DFT results

formula & case & method & remark & emission FWHM at 0 K for hole capture in charge state +1 [eV] \\
\hline
monoclinic hafnium oxide & Ta$_{\mathrm{i}}$, net spin 1 μB at charge +2 and 0 μB at charge +1 & HISS & the host also self-traps holes; such values missed their lab check & 0.46 \\